r2SCAN on r2SCAN+rVV10 geometries gives an O atom (in Cl3H3HfO4Ta; bonded to H and Ta; donating an H bond to O) of the adsorbed product of the step Ta-O-H* + HfCl4 → Ta-O-HfCl3* + HCl (earlier: TaCl5 binds at O-H and loses Cl as HCl, then H2O replaces the grafted group's Cl with OH, releasing HCl (four times)) on α-cristobalite SiO2 (101) with silanol number αOH = 4.9 nm⁻² (single silanols) (coverage 0.61 per nm²) (remark: the product may have lower forms) a Bader charge on O in the ground state of -1.29 e, a Bader charge of O with the core hole (hole charge included) of -0.80 e and an adsorbate Bader electron gain in the core-hole state (overstates charge transfer) of 0.15.